First-principles data

- gas-phase dissociative electron attachment e⁻ + Si(allyl)F3 → Si(allyl)F2 + F⁻: B2GP-PLYP-D3(BJ)//ωB97X-D3(BJ) (remark: not checked against measurements) thermochemical threshold energy at 0 K 3.44 eV
- gas-phase dissociative ionization e⁻ + IrCp(CO)(PF3) → Ir(CO)(PF3)⁺ + Cp + 2 e⁻: PBE0-D3(BJ)//ωB97X-D3(BJ) (remark: not checked against measurements) thermochemical threshold energy at 0 K 12.40 eV
- gas-phase dissociative ionization e⁻ + SiCpMe2 → SiMe2 + Cp⁺ + 2 e⁻: CCSD(T)//ωB97X-D3(BJ) (remark: not checked against measurements) thermochemical threshold energy at 0 K 10.42 eV
- gas-phase dipolar dissociation e⁻ + Rh(NO) → Rh⁺ + NO⁻ + e⁻: r²SCAN-D4//ωB97X-D3(BJ) (remark: not checked against measurements; an atom's spin-orbit lowering may be too small) thermochemical threshold energy at 0 K 10.36 eV
- gas-phase dissociative attachment (e + P(SH)3 → SH + P(SH)2⁻): ωB97M-V//ωB97X-D3(BJ) (remark: not checked against measurements) thermochemical threshold energy at 0 K 0.91 eV
- dissociative electron capture by gaseous WHF5 to give WHF4⁻ and atomic fluorine: B2GP-PLYP-D3(BJ)//ωB97X-D3(BJ) (remark: not checked against measurements) thermochemical threshold energy at 0 K 2.04 eV
- gas-phase dissociative ionization e⁻ + Rh(MeCp)(CO)2 → Rh(MeCp)(CO)⁺ + CO + 2 e⁻: ωB97M-V//ωB97X-D3(BJ) (remark: not checked against measurements; far from the other functionals) thermochemical threshold energy at 0 K 8.68 eV
- reaction TiFCl2(g) + e⁻ → TiFCl(g) + Cl⁻(g): CCSD(T)//ωB97X-D3(BJ) (remark: not checked against measurements) thermochemical threshold energy at 0 K 1.25 eV
- F⁺ fragment ion production via e⁻ + TiF2 → TiF + F⁺ + 2e⁻ in the gas phase: r²SCAN-D4//ωB97X-D3(BJ) (remark: not checked against measurements) thermochemical threshold energy at 0 K 23.97 eV
- the gas-phase dissociative electron attachment e⁻ + SrI2 → SrI + I⁻: CCSD(T)//ωB97X-D3(BJ) (remark: not checked against measurements) thermochemical threshold energy at 0 K 0.67 eV
- F⁺ fragment ion production via e⁻ + BFCl2 → BCl2 + F⁺ + 2e⁻ in the gas phase: CCSD(T)//ωB97X-D3(BJ) (remark: not checked against measurements) thermochemical threshold energy at 0 K 24.42 eV
- the gas-phase dissociative ionization e⁻ + AsCl2(NCO) → AsCl(NCO) + Cl⁺ + 2 e⁻: CCSD(T)//ωB97X-D3(BJ) (remark: not checked against measurements) thermochemical threshold energy at 0 K 16.07 eV
- the gas-phase dissociative electron attachment e⁻ + MeC≡CMe → CH3CCCH2 + H⁻, parent molecule: 2-butyne: PBE0-D3(BJ)//ωB97X-D3(BJ) (remark: not checked against measurements) thermochemical threshold energy at 0 K 3.04 eV
- gas-phase dissociative electron attachment e⁻ + WF5(OSiMe3) → WF4(OSiMe3) + F⁻: r²SCAN-D4//ωB97X-D3(BJ) (remark: not checked against measurements) thermochemical threshold energy at 0 K 2.12 eV
- the gas-phase dissociative ionization e⁻ + InHEt2 → InHEt⁺ + C2H5 + 2 e⁻: B2GP-PLYP-D3(BJ)//ωB97X-D3(BJ) (remark: not checked against measurements) thermochemical threshold energy at 0 K 8.50 eV
- gas-phase dissociative electron attachment e⁻ + Nb(NtBu)Cl → NbCl⁻ + NtBu: ωB97M-V//ωB97X-D3(BJ) (remark: not checked against measurements; a ground state's spin is unsure) thermochemical threshold energy at 0 K 4.29 eV
- the gas-phase dissociative ionization e⁻ + AlH3(thf) → AlH3⁺ + THF + 2 e⁻, thf: tetrahydrofuran: r²SCAN-D4//ωB97X-D3(BJ) (remark: not checked against measurements) thermochemical threshold energy at 0 K 11.26 eV
- gas-phase dissociative ionization e⁻ + MgCl(OSiMe3) → Mg(OSiMe3)⁺ (rearranged) + Cl + 2 e⁻: r²SCAN-D4//ωB97X-D3(BJ) (remark: not checked against measurements) thermochemical threshold energy at 0 K 11.76 eV
- the gas-phase dissociative electron attachment e⁻ + VO2Cl → VOCl⁻ + O: PBE0-D3(BJ)//ωB97X-D3(BJ) (remark: not checked against measurements) thermochemical threshold energy at 0 K 3.22 eV
- the gas-phase dissociative ionization e⁻ + PhOMe → Ph⁺ + OCH3 + 2 e⁻, parent molecule: anisole: CCSD(T)//ωB97X-D3(BJ) thermochemical threshold energy at 0 K 12.57 eV
- EI fragmentation ZnF + e⁻ → F⁺ + Zn + 2e⁻ in the gas phase: B2GP-PLYP-D3(BJ)//ωB97X-D3(BJ) (remark: not checked against measurements) thermochemical threshold energy at 0 K 20.29 eV
- gas-phase ion-pair formation e⁻ + Si(NEtMe)(OMe)3 → Si(OMe)3⁻ + NEtMe⁺ (rearranged) + e⁻: B2GP-PLYP-D3(BJ)//ωB97X-D3(BJ) (remark: not checked against measurements) thermochemical threshold energy at 0 K 8.22 eV
- gas-phase dissociative electron attachment e⁻ + FeMe → Fe⁻ + CH3: B2GP-PLYP-D3(BJ)//ωB97X-D3(BJ) (remark: not checked against measurements; spin-contaminated) thermochemical threshold energy at 0 K 1.39 eV
- gas-phase dissociative electron attachment e⁻ + CH2Ph → Ph + CH2⁻, parent molecule: benzyl radical: B2GP-PLYP-D3(BJ)//ωB97X-D3(BJ) (remark: not checked against measurements; spin-contaminated) thermochemical threshold energy at 0 K 4.57 eV